1. amorphous Ga-Zn oxide (Ga:Zn = 5:1), Ga atom (neighbours O at 1.78, 1.83, 1.87 and 1.91 Å; nearest metal Ga at 3.12 Å; 2.39 Å from the defect) at interstitial H (charge +1; as a hydroxyl; nearest metals Ga at 2.4 Å, Ga at 2.5 Å, Ga at 2.5 Å, Zn at 3.0 Å and Ga at 3.1 Å): LAK on r²SCAN geometries (remark: such values missed their lab check; a learned potential made the glass) gallium-71 quadrupolar coupling C_Q 22.0 MHz, EFG asymmetry parameter η 0.48
2. amorphous Ga-Zn mixed oxide with a molar Ga-to-Zn ratio of 2:1, Ga atom (with a share of the trapped electrons; neighbours O at 1.89, 1.94 and 1.99 Å; nearest metal Ga at 2.44 Å; 3.18 Å from the defect) at interstitial H (charge -1; as a hydroxyl; nearest metals Ga at 2.4 Å, Zn at 2.5 Å, Zn at 2.7 Å, Ga at 3.2 Å and Ga at 3.2 Å): HSE06 on r²SCAN geometries (remark: such values missed their lab check; a learned potential made the glass; metals trap two of the electrons) gallium-71 quadrupolar coupling C_Q -27.8 MHz, EFG asymmetry parameter η 0.83